DFT results

GGA-PBE gives a nanosheet of PtS₂ (platinum disulfide) (P3̄m1) (1L) an E_vac − E_VBM of 6.4 eV.

GGA-PBE gives a neutral S-on-Fe antisite defect in orthorhombic iron disulfide (24 atoms per supercell) (remark: doubtful: the moment doesn't fit the electron count, so bands are partly filled on this k-mesh) a calculated highest occupied to lowest unoccupied eigenvalue gap of 0.000 eV.